formula & space group & functional & remark & highest phonon wavenumber at q = 0 (without LO–TO splitting) [cm^-1] & experiment \\
\hline
cubic Cs$_2$TlIrCl$_6$ & No. 225 & r²SCAN & without LO-TO splitting & 329 & - \\
orthorhombic Se & No. 67 & HSE06+D3 & without LO-TO splitting & 410 & Se (trigonal, P3121): highest zone-centre phonon = 237 cm⁻¹ (A1 mode, Raman scattering) \\
NiAuIn4 & P4/mmm & PET-OMat-S (machine-learned potential) & without LO-TO splitting & 169 & - \\
monoclinic Sn$_3$Se$_2$Te & No. 11 & GGA-PBEsol & without LO-TO splitting & 149 & - \\